DFT results

At the rev-vdW-DF2 level, CoCl2 adsorbed on Si-terminated CoSi2(111) precovered with 3.6 N(CH3)2 per nm² (1.12 nm² cell) shows a shortest bond from adsorbate Co to surface Si of 2.28 Å, a shortest bond from adsorbate Co to surface Co of 2.62 Å, a shortest bond from adsorbate Cl to surface Si of 2.33 Å and a longest Co-Cl bond length within the adsorbate of 2.31 Å. At the r2SCAN+rVV10 level, the reaction NH2(surface) + 1/2 Br2(g) → Br(surface) + 1/2 N2(g) + H2(g) on β-Si3N4(10-10) terminated by 4.5 NH2 and 4.5 NH per nm², after substitution of 0.8 NH2 per nm² by Br (A = 1.32 nm² per surface cell) (remark: not checked against measurements) shows a mean reaction energy (from zero up to this coverage) of 0.23 eV. At the hybrid DFT (HSE06) level, a complex of an O vacancy defect and an O vacancy defect in corundum (Al2O3) (spin magnetic moments of 1 and 0 μB in charge states +1 and 0, respectively) (remark: such values missed their lab check) shows a relaxation energy (charge +1, from the geometry of charge 0) of 1.19 eV, a Huang Rhys factor (charge +1, from the geometry of charge 0) of 19, an effective phonon energy (charge +1, along the +1/0 configuration coordinate) of 53 meV, a relaxation energy (charge 0, from the geometry of charge +1) of 1.16 eV, a Huang Rhys factor (charge 0, from the geometry of charge +1) of 19 and an effective phonon energy (charge 0, along the +1/0 configuration coordinate) of 51 meV. At the DFT (r2SCAN) level, Sn solute at the Σ9(221)[1-10] STGB in fcc Rh (Rh substitutional site, 0.6 Å off the boundary plane, 1 solute/0.87 nm²) (remark: this method missed its lab check) shows a segregation energy from a substitutional site in bulk Rh (negative if bound) of -0.14 eV.